First-principles data

compound  case  functional  remark  result
tetragonal (P42/nmc) HfO2  stress-free  r2SCAN+rVV10  -  effective coordination number of hafnium 6.6; average bond distance of Hf to its bonded neighbors 2.139 Å; effective coordination number of oxygen 3.3; average bond distance of O to its bonded neighbors 2.139 Å
m-Hf0.5Zr0.5O2 (space group P21/c) with uncompensated oxygen vacancies at 3.12% of oxygen sites  clamped to the polar phase's (111) plane at 0% biaxial strain, in its own lowest orientation, one quasi-random Hf16Zr16O62 cell  r2SCAN+rVV10  the monoclinic phase is strongly distorted  effective coordination number of hafnium 6.3; average bond distance of Hf to its bonded neighbors 2.119 Å; effective coordination number of zirconium 5.9; average bond distance of Zr to its bonded neighbors 2.129 Å; effective coordination number of oxygen 3.2; average bond distance of O to its bonded neighbors 2.127 Å